DFT results

When CaIrRuGe2 in I-4m2, No. 119 is calculated with PBEsol, the bulk modulus is 126 GPa.

Measurements on MgZn2 (ε) find a formation enthalpy of -32.7 kJ/mol. When C15 MgZn2 in Fd-3m is calculated with HSE06 (remark: doubtful: it includes the strain energy of another functional's geometry), the formation energy is -0.11 eV per atom.

When Nb2Ni3Co in R-3m is calculated with HSE03, the density of electronic states g(E) within roughly 0.2 eV on either side of the Fermi level is 1.198 states/eV per atom.

We ran HSE06 on CaMgPH in R-3m, No. 166 (+2% equibiaxial strain in (11-20), other strain components zero) and found that its calculated VBM–CBM gap is 2.10 eV.